Relaxed structures from a DFT study of the etch step (*O)2SiF2 + Cl2(g) → (*O)SiClF2 + *OCl (Cl2 breaking the Si-O back bond; once the site has reacted with 1 HF) on amorphous SiO2 with 4.1 F per nm²

They can include metastable forms and reference structures, such as a clean host or a free molecule. Learned potentials proposed many of the starting structures, and made any amorphous part.

A slab (Cl2F7H7O54Si29), relaxed in r2SCAN+rVV10 with the first 34 atoms held:
99
Lattice="12.0481 0 0 -0.1842 12.0409 0 0 0 25" pbc="T T F"
H 6.495 8.504 6
H 1.397 2.37 6.221
H 5.891 4.253 6.189
H 11.44 11.547 6.235
O 0.269 11.591 6.618
O 0.771 2.226 6.933
O 8.161 3.645 7.092
H 10.633 4.226 7.212
Si 6.606 3.958 7.436
Si 6.571 8.685 7.449
Si 0.771 0.764 7.654
O 7.192 10.182 7.744
H 2.94 4.14 7.884
Si 9.444 3.98 8.027
O 5.941 2.668 8.148
O 7.549 7.546 8.092
O 5.076 8.57 8.086
O 2.237 0.405 8.21
O 6.488 5.182 8.481
O 9.145 0.083 8.704
O 11.695 0.874 8.784
O 9.067 5.368 8.81
O 3.884 10.753 8.875
O 9.703 2.679 8.951
Si 7.654 6.183 8.968
Si 7.948 10.878 9.001
Si 3.326 0.06 9.347
Si 10.2 1.178 9.301
Si 4.285 9.267 9.312
O 8.806 9.659 9.647
O 2.968 8.441 9.835
O 6.863 11.426 10.101
O 5.329 9.28 10.562
O 2.308 11.819 10.685
Si 2.959 4.27 9.353
O 2.981 5.867 9.504
Si 5.348 2.512 9.64
O 4.483 1.147 9.66
O 4.332 3.705 10.005
O 1.728 3.575 10.174
O 7.328 6.471 10.522
O 6.622 2.631 10.632
Si 2.86 7.025 10.595
O 10.268 1.052 10.905
Si 9.235 9.511 11.21
O 1.446 6.799 11.355
O 10.771 9.916 11.417
O 4.158 7.045 11.582
Si 1.29 3.257 11.718
Si 7.136 11.545 11.706
O 11.724 3.099 11.767
O 9 8.017 11.76
Si 7.554 2.536 11.947
O 9.052 3.157 11.88
Si 4.99 8.41 11.927
Si 10.393 2.217 12.037
Si 7.678 7.108 11.956
Si 2.035 0.276 12.143
O 8.294 10.499 12.08
O 7.803 0.961 12.181
O 2.018 1.895 12.225
O 0.346 11.787 12.308
O 6.43 7.987 12.524
O 1.72 4.534 12.645
Si 11.601 10.441 12.695
O 5.881 11.29 12.712
Si 1.235 6.076 12.798
O 4.034 9.256 12.912
O 8 5.958 13.033
O 0.561 9.243 13.092
O 6.749 3.174 13.192
O 2.776 11.603 13.267
O 11.757 6.095 13.378
O 10.449 1.523 13.482
F 4.285 2.751 13.816
O 2.028 7.08 13.818
O 10.625 10.909 13.903
Si 3.412 10.293 13.987
Si 5.762 2.633 14.334
Si 1.267 8.441 14.32
Si 5.88 11.583 14.318
Si 10.709 0.356 14.57
Si 8.446 5.836 14.57
O 6.07 1.099 14.692
F 8.836 4.345 14.865
Si 11.302 6.568 14.877
O 9.708 6.789 14.889
O 2.352 9.48 14.916
O 4.605 10.834 14.937
F 7.185 10.956 14.957
F 0.074 0.669 15.216
O 0.066 7.919 15.288
F 7.261 6.249 15.504
F 5.926 3.512 15.613
O 9.624 0.394 15.744
Cl 1.605 2.886 15.71
H 8.684 11.844 15.696
F 11.643 5.438 15.912
Cl 2.692 4.533 15.994

A slab (Cl2F7H7O54Si29), relaxed in r2SCAN+rVV10 with the first 34 atoms held:
99
Lattice="12.0481 0 0 -0.1842 12.0409 0 0 0 25" pbc="T T F"
H 6.495 8.504 6
H 1.397 2.37 6.221
H 5.891 4.253 6.189
H 11.44 11.547 6.235
O 0.269 11.591 6.618
O 0.771 2.226 6.933
O 8.161 3.645 7.092
H 10.633 4.226 7.212
Si 6.606 3.958 7.436
Si 6.571 8.685 7.449
Si 0.771 0.764 7.654
O 7.192 10.182 7.744
H 2.94 4.14 7.884
Si 9.444 3.98 8.027
O 5.941 2.668 8.148
O 7.549 7.546 8.092
O 5.076 8.57 8.086
O 2.237 0.405 8.21
O 6.488 5.182 8.481
O 9.145 0.083 8.704
O 11.695 0.874 8.784
O 9.067 5.368 8.81
O 3.884 10.753 8.875
O 9.703 2.679 8.951
Si 7.654 6.183 8.968
Si 7.948 10.878 9.001
Si 3.326 0.06 9.347
Si 10.2 1.178 9.301
Si 4.285 9.267 9.312
O 8.806 9.659 9.647
O 2.968 8.441 9.835
O 6.863 11.426 10.101
O 5.329 9.28 10.562
O 2.308 11.819 10.685
Si 2.961 4.267 9.353
O 2.985 5.865 9.498
Si 5.349 2.51 9.638
O 4.482 1.147 9.66
O 4.334 3.703 10.007
O 1.732 3.573 10.179
O 7.334 6.467 10.525
O 6.629 2.621 10.619
Si 2.864 7.022 10.589
O 10.254 1.044 10.905
Si 9.225 9.517 11.216
O 1.447 6.795 11.342
O 10.759 9.922 11.432
O 4.162 7.039 11.575
Si 1.286 3.248 11.719
Si 7.122 11.553 11.708
O 11.721 3.079 11.762
O 8.995 8.023 11.765
Si 7.546 2.542 11.946
O 9.049 3.154 11.883
Si 4.99 8.405 11.925
Si 10.384 2.206 12.038
Si 7.68 7.105 11.96
Si 2.035 0.271 12.144
O 8.279 10.503 12.084
O 7.781 0.968 12.203
O 2.022 1.892 12.234
O 0.343 11.787 12.296
O 6.427 7.98 12.525
O 1.693 4.528 12.652
Si 11.605 10.442 12.701
O 5.848 11.304 12.689
Si 1.218 6.074 12.78
O 4.027 9.243 12.908
O 8.013 5.962 13.042
O 0.57 9.241 13.086
O 6.727 3.219 13.159
O 11.732 6.115 13.338
O 2.77 11.59 13.267
O 10.429 1.515 13.484
F 4.217 3.07 13.771
O 2.011 7.059 13.819
O 10.658 10.919 13.928
Si 3.409 10.278 13.987
Si 5.67 2.761 14.275
Si 1.263 8.431 14.315
Si 5.805 11.673 14.28
Si 10.768 0.375 14.582
O 5.803 1.193 14.57
Si 8.441 5.819 14.582
F 8.8 4.318 14.869
Si 11.312 6.551 14.859
O 9.719 6.739 14.929
O 2.353 9.462 14.917
O 4.608 10.824 14.927
F 7.166 11.209 14.94
F 0.144 0.728 15.165
O 0.055 7.913 15.277
F 7.257 6.252 15.507
F 5.907 3.588 15.578
H 8.73 11.939 15.713
O 9.731 0.4 15.804
F 11.735 5.403 15.846
Cl 7.558 1.446 17.515
Cl 5.672 1.483 18.162

A slab (Cl2F7H7O54Si29), relaxed in r2SCAN+rVV10 with the first 34 atoms held:
99
Lattice="12.0481 0 0 -0.1842 12.0409 0 0 0 25" pbc="T T F"
H 6.495 8.504 6
H 1.397 2.37 6.221
H 5.891 4.253 6.189
H 11.44 11.547 6.235
O 0.269 11.591 6.618
O 0.771 2.226 6.933
O 8.161 3.645 7.092
H 10.633 4.226 7.212
Si 6.606 3.958 7.436
Si 6.571 8.685 7.449
Si 0.771 0.764 7.654
O 7.192 10.182 7.744
H 2.94 4.14 7.884
Si 9.444 3.98 8.027
O 5.941 2.668 8.148
O 7.549 7.546 8.092
O 5.076 8.57 8.086
O 2.237 0.405 8.21
O 6.488 5.182 8.481
O 9.145 0.083 8.704
O 11.695 0.874 8.784
O 9.067 5.368 8.81
O 3.884 10.753 8.875
O 9.703 2.679 8.951
Si 7.654 6.183 8.968
Si 7.948 10.878 9.001
Si 3.326 0.06 9.347
Si 10.2 1.178 9.301
Si 4.285 9.267 9.312
O 8.806 9.659 9.647
O 2.968 8.441 9.835
O 6.863 11.426 10.101
O 5.329 9.28 10.562
O 2.308 11.819 10.685
Si 2.953 4.272 9.351
O 2.986 5.869 9.499
Si 5.344 2.514 9.641
O 4.482 1.147 9.659
O 4.322 3.703 10.003
O 1.718 3.588 10.177
O 7.332 6.47 10.523
Si 2.867 7.025 10.591
O 6.6 2.647 10.65
O 10.267 1.059 10.905
Si 9.242 9.509 11.208
O 1.447 6.801 11.342
O 10.775 9.923 11.422
O 4.159 7.046 11.583
Si 1.278 3.263 11.718
Si 7.137 11.531 11.707
O 11.712 3.104 11.767
O 9.009 8.013 11.757
O 9.026 3.16 11.881
Si 4.992 8.411 11.928
Si 10.374 2.227 12.032
Si 7.534 2.519 11.961
Si 7.684 7.108 11.958
Si 2.036 0.283 12.142
O 8.304 10.494 12.077
O 7.809 0.949 12.157
O 2.022 1.907 12.228
O 0.341 11.806 12.305
O 6.432 7.983 12.524
O 1.698 4.538 12.655
Si 11.601 10.458 12.698
O 5.896 11.261 12.72
Si 1.22 6.086 12.781
O 4.034 9.255 12.913
O 8.012 5.958 13.036
O 0.566 9.26 13.088
O 6.722 3.096 13.237
O 11.735 6.124 13.34
O 2.771 11.605 13.265
O 10.426 1.54 13.481
O 2.01 7.076 13.819
O 10.636 10.928 13.915
Si 3.418 10.301 13.986
F 4.388 2.623 14.241
Si 1.265 8.452 14.313
Si 5.966 11.453 14.347
Si 5.931 2.491 14.499
Si 8.501 5.741 14.545
Si 10.698 0.373 14.567
F 8.972 4.248 14.701
O 6.304 0.955 14.766
Si 11.325 6.564 14.861
O 9.726 6.714 14.936
O 2.354 9.482 14.912
F 7.182 10.649 14.913
O 4.603 10.839 14.94
F 0.047 0.728 15.232
O 0.054 7.933 15.275
F 7.322 6.013 15.536
O 9.538 0.317 15.673
F 6.287 3.323 15.774
F 11.776 5.428 15.852
H 9.427 1.085 16.241
Cl 10.614 2.905 17.451
Cl 9.298 4.325 17.914

A slab (Cl2F7H7O54Si29), relaxed in r2SCAN+rVV10 with the first 34 atoms held:
99
Lattice="12.0481 0 0 -0.1842 12.0409 0 0 0 25" pbc="T T F"
H 6.495 8.504 6
H 1.397 2.37 6.221
H 5.891 4.253 6.189
H 11.44 11.547 6.235
O 0.269 11.591 6.618
O 0.771 2.226 6.933
O 8.161 3.645 7.092
H 10.633 4.226 7.212
Si 6.606 3.958 7.436
Si 6.571 8.685 7.449
Si 0.771 0.764 7.654
O 7.192 10.182 7.744
H 2.94 4.14 7.884
Si 9.444 3.98 8.027
O 5.941 2.668 8.148
O 7.549 7.546 8.092
O 5.076 8.57 8.086
O 2.237 0.405 8.21
O 6.488 5.182 8.481
O 9.145 0.083 8.704
O 11.695 0.874 8.784
O 9.067 5.368 8.81
O 3.884 10.753 8.875
O 9.703 2.679 8.951
Si 7.654 6.183 8.968
Si 7.948 10.878 9.001
Si 3.326 0.06 9.347
Si 10.2 1.178 9.301
Si 4.285 9.267 9.312
O 8.806 9.659 9.647
O 2.968 8.441 9.835
O 6.863 11.426 10.101
O 5.329 9.28 10.562
O 2.308 11.819 10.685
Si 2.958 4.264 9.354
O 2.975 5.862 9.498
Si 5.348 2.511 9.637
O 4.481 1.148 9.66
O 4.334 3.705 10.006
O 1.734 3.564 10.182
O 7.335 6.467 10.524
O 6.625 2.625 10.622
Si 2.863 7.021 10.588
O 10.247 1.038 10.905
Si 9.222 9.523 11.218
O 1.447 6.797 11.345
O 10.756 9.924 11.441
O 4.164 7.035 11.569
Si 1.29 3.24 11.724
Si 7.116 11.556 11.707
O 11.727 3.056 11.768
O 8.993 8.028 11.766
Si 7.546 2.549 11.946
O 9.052 3.149 11.877
Si 4.99 8.401 11.923
Si 10.383 2.195 12.042
Si 7.681 7.106 11.959
Si 2.035 0.266 12.146
O 8.275 10.51 12.086
O 7.758 0.974 12.217
O 2.04 1.89 12.245
O 0.339 11.792 12.29
O 6.426 7.974 12.526
O 1.686 4.527 12.651
Si 11.604 10.447 12.707
O 5.825 11.299 12.661
Si 1.214 6.074 12.781
O 4.024 9.228 12.913
O 8.022 5.961 13.036
O 0.573 9.249 13.092
O 6.741 3.253 13.157
O 11.728 6.118 13.339
O 2.762 11.571 13.265
O 10.409 1.506 13.488
F 4.24 3.442 13.803
O 2.007 7.057 13.821
O 10.662 10.924 13.937
Si 3.409 10.266 13.99
Si 5.626 2.855 14.236
Si 5.722 11.765 14.222
Si 1.262 8.431 14.319
O 5.508 1.266 14.372
Si 10.795 0.383 14.591
Si 8.462 5.79 14.568
F 8.861 4.293 14.821
Si 11.313 6.551 14.862
O 9.718 6.732 14.936
O 2.358 9.452 14.927
O 4.613 10.832 14.914
F 7.116 11.512 14.923
F 0.201 0.732 15.1
O 0.051 7.915 15.279
F 7.269 6.164 15.508
F 5.992 3.488 15.622
H 8.942 0.093 15.814
F 11.743 5.404 15.848
O 9.838 0.434 15.869
Cl 6.876 1.441 17.544
Cl 7.278 11.759 18.355

A slab (Cl2F7H7O54Si29), relaxed in r2SCAN+rVV10 with the first 34 atoms held:
99
Lattice="12.0481 0 0 -0.1842 12.0409 0 0 0 25" pbc="T T F"
H 6.495 8.504 6
H 1.397 2.37 6.221
H 5.891 4.253 6.189
H 11.44 11.547 6.235
O 0.269 11.591 6.618
O 0.771 2.226 6.933
O 8.161 3.645 7.092
H 10.633 4.226 7.212
Si 6.606 3.958 7.436
Si 6.571 8.685 7.449
Si 0.771 0.764 7.654
O 7.192 10.182 7.744
H 2.94 4.14 7.884
Si 9.444 3.98 8.027
O 5.941 2.668 8.148
O 7.549 7.546 8.092
O 5.076 8.57 8.086
O 2.237 0.405 8.21
O 6.488 5.182 8.481
O 9.145 0.083 8.704
O 11.695 0.874 8.784
O 9.067 5.368 8.81
O 3.884 10.753 8.875
O 9.703 2.679 8.951
Si 7.654 6.183 8.968
Si 7.948 10.878 9.001
Si 3.326 0.06 9.347
Si 10.2 1.178 9.301
Si 4.285 9.267 9.312
O 8.806 9.659 9.647
O 2.968 8.441 9.835
O 6.863 11.426 10.101
O 5.329 9.28 10.562
O 2.308 11.819 10.685
Si 2.942 4.268 9.351
O 2.962 5.866 9.494
Si 5.338 2.519 9.635
O 4.481 1.149 9.662
O 4.318 3.708 9.991
O 1.716 3.57 10.188
O 7.353 6.49 10.523
O 6.623 2.671 10.605
Si 2.868 7.021 10.59
O 10.252 1.041 10.905
Si 9.279 9.539 11.198
O 1.462 6.787 11.361
O 10.833 9.904 11.371
O 4.175 7.032 11.564
Si 1.29 3.239 11.733
Si 7.156 11.549 11.709
O 11.729 3.044 11.808
O 9.009 8.063 11.778
Si 7.532 2.562 11.929
O 9.048 3.14 11.894
Si 4.999 8.4 11.92
Si 7.703 7.129 11.96
Si 10.377 2.183 12.058
O 8.403 10.595 12.051
Si 2.069 0.271 12.156
O 7.706 0.992 12.185
O 2.063 1.898 12.253
O 0.375 11.79 12.329
O 6.438 7.985 12.524
O 1.71 4.516 12.667
Si 11.655 10.413 12.663
Si 1.237 6.067 12.799
O 5.98 11.159 12.762
O 4.026 9.233 12.9
O 8.054 5.978 13.02
O 0.629 9.219 13.038
O 6.795 3.359 13.176
Cl 5.122 3.101 13.255
O 2.817 11.599 13.272
O 11.752 6.108 13.356
O 10.398 1.454 13.486
O 2.031 7.046 13.842
O 10.674 10.828 13.885
Si 3.435 10.277 13.987
Si 1.286 8.434 14.304
Si 6.058 11.255 14.387
Si 10.667 0.268 14.546
F 9.237 4.23 14.516
Si 8.587 5.658 14.494
O 6.556 0.696 14.916
Si 11.333 6.565 14.873
O 9.733 6.713 14.944
O 2.359 9.476 14.91
F 7.2 10.294 14.907
O 4.641 10.75 14.951
F 12.024 0.631 15.268
O 0.054 7.95 15.253
F 7.409 5.717 15.518
O 9.45 0.217 15.597
F 11.795 5.451 15.882
H 8.943 11.389 15.851
F 7.625 2.696 16.179
Si 6.579 1.541 16.284
F 5.172 2.197 16.506
Cl 6.979 0.358 17.864

A slab (Cl2F7H7O54Si29), relaxed in r2SCAN+rVV10 with the first 34 atoms held:
99
Lattice="12.0481 0 0 -0.1842 12.0409 0 0 0 25" pbc="T T F"
H 6.495 8.504 6
H 1.397 2.37 6.221
H 5.891 4.253 6.189
H 11.44 11.547 6.235
O 0.269 11.591 6.618
O 0.771 2.226 6.933
O 8.161 3.645 7.092
H 10.633 4.226 7.212
Si 6.606 3.958 7.436
Si 6.571 8.685 7.449
Si 0.771 0.764 7.654
O 7.192 10.182 7.744
H 2.94 4.14 7.884
Si 9.444 3.98 8.027
O 5.941 2.668 8.148
O 7.549 7.546 8.092
O 5.076 8.57 8.086
O 2.237 0.405 8.21
O 6.488 5.182 8.481
O 9.145 0.083 8.704
O 11.695 0.874 8.784
O 9.067 5.368 8.81
O 3.884 10.753 8.875
O 9.703 2.679 8.951
Si 7.654 6.183 8.968
Si 7.948 10.878 9.001
Si 3.326 0.06 9.347
Si 10.2 1.178 9.301
Si 4.285 9.267 9.312
O 8.806 9.659 9.647
O 2.968 8.441 9.835
O 6.863 11.426 10.101
O 5.329 9.28 10.562
O 2.308 11.819 10.685
Si 2.947 4.269 9.35
O 2.965 5.866 9.495
Si 5.341 2.518 9.636
O 4.481 1.149 9.662
O 4.323 3.709 9.992
O 1.721 3.57 10.184
O 7.346 6.482 10.523
O 6.632 2.668 10.6
Si 2.864 7.022 10.59
O 10.247 1.051 10.906
Si 9.267 9.529 11.202
O 1.455 6.79 11.357
O 10.815 9.895 11.395
O 4.166 7.036 11.569
Si 1.286 3.243 11.726
Si 7.152 11.544 11.71
O 11.723 3.062 11.788
O 9 8.05 11.775
Si 7.527 2.553 11.932
O 9.038 3.147 11.915
Si 4.993 8.403 11.922
Si 7.691 7.12 11.96
Si 10.376 2.197 12.053
O 8.388 10.58 12.055
Si 2.054 0.27 12.152
O 7.718 0.985 12.181
O 2.048 1.898 12.252
O 0.36 11.787 12.297
O 6.43 7.98 12.525
O 1.706 4.518 12.662
Si 11.641 10.42 12.676
Si 1.23 6.069 12.794
O 5.971 11.168 12.762
O 4.024 9.24 12.902
O 8.037 5.968 13.025
O 0.614 9.226 13.055
Cl 5.088 2.968 13.213
O 6.75 3.309 13.186
O 2.792 11.597 13.274
O 11.744 6.105 13.351
O 10.418 1.483 13.488
O 2.023 7.049 13.837
O 10.687 10.87 13.909
Si 3.425 10.282 13.989
Si 1.278 8.433 14.31
Si 6.074 11.194 14.389
Si 8.539 5.688 14.518
Si 10.805 0.324 14.551
F 9.102 4.223 14.613
Si 11.324 6.557 14.868
O 9.724 6.702 14.942
O 2.356 9.471 14.915
F 7.159 10.163 14.858
O 4.626 10.771 14.949
O 6.646 0.612 14.963
F 0.212 0.678 15.072
O 0.051 7.934 15.26
F 7.354 5.83 15.528
O 9.756 0.279 15.762
F 11.778 5.432 15.871
H 9.473 1.124 16.129
Si 6.611 1.419 16.347
F 7.924 2.29 16.449
F 5.406 2.414 16.38
Cl 6.52 0.192 17.931

A slab (Cl2F7H7O54Si29), relaxed in r2SCAN+rVV10 with the first 34 atoms held:
99
Lattice="12.0481 0 0 -0.1842 12.0409 0 0 0 25" pbc="T T F"
H 6.495 8.504 6
H 1.397 2.37 6.221
H 5.891 4.253 6.189
H 11.44 11.547 6.235
O 0.269 11.591 6.618
O 0.771 2.226 6.933
O 8.161 3.645 7.092
H 10.633 4.226 7.212
Si 6.606 3.958 7.436
Si 6.571 8.685 7.449
Si 0.771 0.764 7.654
O 7.192 10.182 7.744
H 2.94 4.14 7.884
Si 9.444 3.98 8.027
O 5.941 2.668 8.148
O 7.549 7.546 8.092
O 5.076 8.57 8.086
O 2.237 0.405 8.21
O 6.488 5.182 8.481
O 9.145 0.083 8.704
O 11.695 0.874 8.784
O 9.067 5.368 8.81
O 3.884 10.753 8.875
O 9.703 2.679 8.951
Si 7.654 6.183 8.968
Si 7.948 10.878 9.001
Si 3.326 0.06 9.347
Si 10.2 1.178 9.301
Si 4.285 9.267 9.312
O 8.806 9.659 9.647
O 2.968 8.441 9.835
O 6.863 11.426 10.101
O 5.329 9.28 10.562
O 2.308 11.819 10.685
Si 2.938 4.265 9.352
O 2.955 5.863 9.491
Si 5.339 2.52 9.637
O 4.481 1.149 9.662
O 4.315 3.707 9.993
O 1.713 3.566 10.191
O 7.351 6.496 10.52
O 6.619 2.676 10.613
Si 2.867 7.019 10.587
O 10.248 1.04 10.906
Si 9.284 9.544 11.197
O 1.464 6.786 11.364
O 10.838 9.904 11.37
O 4.179 7.026 11.555
Si 1.29 3.233 11.737
Si 7.158 11.55 11.707
O 11.73 3.03 11.821
O 9.007 8.071 11.778
Si 7.528 2.564 11.938
O 9.047 3.135 11.908
Si 4.996 8.396 11.916
Si 7.701 7.137 11.954
O 8.413 10.606 12.047
Si 10.374 2.173 12.067
Si 2.075 0.268 12.16
O 7.694 0.992 12.191
O 2.069 1.895 12.257
O 0.383 11.786 12.337
O 6.435 7.987 12.524
O 1.709 4.512 12.668
Si 11.661 10.408 12.664
Si 1.239 6.064 12.8
O 5.983 11.146 12.756
O 4.012 9.225 12.887
O 8.054 5.983 13.011
O 0.632 9.211 13.035
O 6.797 3.358 13.191
Cl 5.136 3.051 13.313
O 2.83 11.599 13.274
O 11.754 6.108 13.357
O 10.384 1.437 13.492
O 2.036 7.042 13.842
O 10.678 10.817 13.886
Si 3.438 10.268 13.984
Si 1.291 8.43 14.303
Si 6.073 11.211 14.38
Si 8.571 5.709 14.498
Si 10.661 0.253 14.555
F 9.185 4.265 14.573
Si 11.331 6.574 14.87
O 9.733 6.749 14.927
O 2.359 9.475 14.909
F 7.217 10.236 14.87
O 4.655 10.708 14.946
O 6.569 0.636 14.964
F 12.015 0.631 15.274
O 0.063 7.949 15.257
F 7.388 5.833 15.512
O 9.455 0.182 15.616
H 8.923 11.352 15.824
F 11.765 5.454 15.884
Si 6.374 1.251 16.446
F 4.857 1.592 16.659
Cl 7.47 2.884 16.752
F 6.757 0.134 17.486

A slab (Cl2F7H7O54Si29), relaxed in r2SCAN+rVV10 with the first 34 atoms held:
99
Lattice="12.0481 0 0 -0.1842 12.0409 0 0 0 25" pbc="T T F"
H 6.495 8.504 6
H 1.397 2.37 6.221
H 5.891 4.253 6.189
H 11.44 11.547 6.236
O 0.269 11.59 6.618
O 0.771 2.226 6.933
O 8.161 3.645 7.092
H 10.634 4.226 7.212
Si 6.606 3.958 7.436
Si 6.571 8.685 7.449
Si 0.771 0.764 7.654
O 7.192 10.182 7.744
H 2.94 4.14 7.884
Si 9.444 3.98 8.027
O 5.941 2.668 8.148
O 7.549 7.546 8.092
O 5.076 8.57 8.086
O 2.237 0.405 8.21
O 6.488 5.182 8.481
O 9.145 0.083 8.704
O 11.695 0.874 8.784
O 9.067 5.368 8.81
O 3.884 10.753 8.875
O 9.703 2.679 8.951
Si 7.654 6.183 8.968
Si 7.948 10.878 9
Si 3.326 0.06 9.346
Si 10.2 1.178 9.301
Si 4.285 9.267 9.312
O 8.806 9.659 9.647
O 2.968 8.441 9.835
O 6.863 11.426 10.101
O 5.329 9.28 10.562
O 2.308 11.819 10.685
Si 2.941 4.268 9.351
O 2.961 5.866 9.494
Si 5.338 2.519 9.635
O 4.481 1.149 9.662
O 4.316 3.707 9.993
O 1.716 3.571 10.189
O 7.354 6.49 10.523
O 6.622 2.673 10.605
Si 2.868 7.021 10.59
O 10.252 1.043 10.906
Si 9.279 9.539 11.198
O 1.461 6.788 11.362
O 10.832 9.903 11.376
O 4.174 7.032 11.563
Si 1.29 3.24 11.733
Si 7.157 11.548 11.709
O 11.729 3.045 11.808
O 9.007 8.065 11.779
Si 7.531 2.562 11.929
O 9.046 3.141 11.894
Si 4.998 8.4 11.92
Si 7.702 7.128 11.96
O 8.408 10.599 12.049
Si 10.376 2.187 12.056
Si 2.068 0.271 12.156
O 7.703 0.992 12.184
O 2.062 1.898 12.254
O 0.374 11.791 12.326
O 6.436 7.983 12.525
O 1.709 4.516 12.668
Si 11.654 10.415 12.666
Si 1.236 6.067 12.799
O 5.984 11.15 12.761
O 4.022 9.232 12.897
O 8.054 5.978 13.02
O 0.628 9.222 13.041
O 6.794 3.356 13.178
Cl 5.13 3.053 13.278
O 2.815 11.599 13.273
O 11.751 6.109 13.355
O 10.396 1.46 13.486
O 2.03 7.047 13.842
O 10.677 10.837 13.891
Si 3.436 10.277 13.987
Si 1.287 8.435 14.304
Si 6.076 11.214 14.388
Si 10.695 0.283 14.544
F 9.226 4.232 14.529
Si 8.583 5.664 14.497
O 6.609 0.64 14.94
Si 11.332 6.566 14.872
O 9.732 6.715 14.945
O 2.359 9.477 14.912
F 7.19 10.219 14.888
O 4.644 10.745 14.949
F 0.03 0.629 15.229
O 0.055 7.95 15.254
F 7.404 5.735 15.52
O 9.495 0.284 15.614
F 11.795 5.453 15.881
H 9.151 11.534 16.135
F 7.565 2.714 16.165
Si 6.674 1.443 16.331
Cl 4.836 1.996 16.931
F 7.293 0.518 17.443
